Simulation summary

rhombohedral Mg4Hf3ZrCu3AgIn4 (R3m, #160)
functional: BEEF-vdW
remark: doubtful: it includes the strain energy of another functional's geometry
Mg4Hf4Cu3AgIn4–Mg4Zr4Cu3AgIn4 mixing energy (P-43m endmembers as reference): -1 meV atom⁻¹